DFT results

the step in which adsorbed SiH₄ and adsorbed Br react to give adsorbed SiH₃ and adsorbed HBr on Mo(111) was studied in optB88-vdW//rev-vdW-DF2 (remark: not checked against measurements), where its reaction energy at infinite separation of the adsorbed species equals 0.88 eV.
Within DD-PBE0 on HSE06 geometries, the Al–Ni complex (Al(Si)–Niᵢ) in silicon (Si) (charge 0, spin 1/2, about Cs symmetry, nucleus: Ni with 5 Si at 2.31 to 2.38 Å and 1 Al at 2.36 Å, part of the defect and with the most spin) (remark: not checked against measurements; rough, as it's sensitive to the k-mesh) is found to have a nuclear quadrupole coupling constant e²qQ/h of ⁶¹Ni of -7.44 MHz.
Within ωB97M-V/SMD//B3LYP-D4 with 12 explicit outer waters, the aqueous speciation reaction [GeF₂(OH)₂(H₂O)₂] + HF = [GeF₃(OH)(H₂O)₂] + H₂O (remark: not checked against measurements, and ωB97M-V/SMD's mean absolute error on binding constants is 1.8 log units) is found to have a logarithmic equilibrium constant log K at 25 °C of 5.6 and a standard Gibbs free energy of reaction at 25 °C of -31.7 kJ/mol.
Within r2SCAN, a Zn atom (with a share of the trapped electrons; neighbours O at 2.00, 2.01 and 2.04 Å; nearest metal Zn at 2.59 Å; 1.8 Å from the defect) at an O vacancy (charge 0; the missing O was bonded to 1 In and 3 Zn; nearest metals Zn at 1.4 Å, Zn at 1.8 Å, Zn at 1.9 Å, In at 2.3 Å and Zn at 3.0 Å) in a-In-Zn-O (cation ratio In:Zn = 1:1) (remark: such values missed their lab check; a learned potential made the glass) is found to have a QCC C_Q for Zn-67 of 19.0 MHz and an EFG asymmetry parameter η of 0.57.
Sb-doped Si₃Ge (P-4m2, 2.08% of Si sites substituted, 7.5×10²⁰ cm⁻³) (ordered alloy, periodic array of neutral dopants, site beside 2 Si and 2 Ge, at the undoped r2SCAN lattice, site symmetry mm2, no spin-orbit coupling) was studied in r2SCAN (remark: the same calculation in HSE06 missed its lab check; another form is close in energy, and other methods may prefer it; the sampled k-points may miss some valleys), where its Fermi level position above the VBM equals 0.936 eV, its electron conductivity effective mass equals 0.446 m₀ and its unscreened Drude plasma energy equals 1.53 eV.
Within r2SCAN+rVV10//rev-vdW-DF2, MoO₂Cl₂ adsorbed on (112)-oriented, Si-terminated tetragonal MoSi₂ after prior adsorption of 19.4 Mo atoms/nm² (A = 1.24 nm²) (remark: the same calculation in rev-vdW-DF2 missed its lab check on clean surfaces; the surface itself rearranges; an adsorbed state may be short-lived; it may split as it lands) is found to have an adsorption energy E_ads (negative = bound) of -7.70 eV.
H_i in amorphous InGaZnO₄ generated with a cooling rate of 270 K/ps (per-site values, averaged) was studied in HISS (remark: a learned potential made the glass; not checked against measurements), where its energy below the CB edge at which the +1 and -1 charge states have equal formation energies (only the hydride counted for -1) equals -0.45 eV.
A top Al atom (originally bonded to 2 O and 2 F) carrying 1 py (py = pyridine) on non-crystalline Al₂O₃ with 7.2 F atoms per square nanometre (cell area 1.11 nm²) was studied in r2SCAN+rVV10 (remark: one patch of a glass that a learned potential made; the surface is metastable, as it has a lower form), where its Bader charge q of the aluminum atom equals 2.59 e, its sum of the Bader charges of the ligands equals 0.07 e, its outward movement of the Al atom equals -0.49 angstrom, its d_min(Al–surface) equals 1.80 angstrom and its number of surface atoms still bonded to the Al atom equals 4.
O out-diffusion at the Co/Si-terminated CoSi(100) surface (1.3 × 10¹⁴ O atoms/cm², migration from the most favorable site 2.15–4.3 Å deep to the most favorable one no deeper than 2.15 Å) was studied in rev-vdW-DF2 (remark: not checked against measurements; a lower route may have been missed), where its zero-point-exclusive overall barrier height equals 0.80 eV, its ZPE(TS) − ZPE(IS) equals -0.04 eV and its prefactor of the rate constant at 300 °C equals 1.1e+13 s⁻¹.
the gas-phase dissociative electron attachment e⁻ + TiMeCl2 → TiMeCl + Cl⁻ was studied in r2SCAN-D4//ωB97X-D3(BJ) (remark: not checked against measurements), where its thermodynamic threshold energy at 0 K equals 1.36 eV.
IF₅ adsorbed on the clean Cu(111) surface (adsorbed as the whole molecule, 1.14 per square nanometre) was studied in r2SCAN+rVV10 (remark: partly dissociated, with a bond stretched by over 18%), where its shortest bond from adsorbate I to surface Cu equals 2.46 angstrom, its shortest bond from adsorbate F to surface Cu equals 2.10 angstrom and its largest Δr(I–F) upon adsorption equals 0.509 angstrom.
The reaction MoF6 → MoF6* (between the inhibitors) at a full inhibitor layer of butanal (bound by butanal → C4H7O* + ½ H2; 5.6 per nm²), less one molecule per cell, on clean (100) surface of TiN (1.78 nm² surface unit cell, gas-phase pressure of 10 Pa) was studied in transition-state theory on rev-vdW-DF2//r2SCAN+rVV10 (remark: not checked against measurements; a lower path may exist; from a constrained structure, not a true saddle; the top may be a constrained point on the way into the layer; with estimated vibrations), where its log10(net TOF / s⁻¹) at 250 °C, without competing reactions equals -3.9, its log10(net TOF / s⁻¹) at 400 °C, without competing reactions equals -0.9 and its log10(net TOF / s⁻¹) at 550 °C, without competing reactions equals -0.7.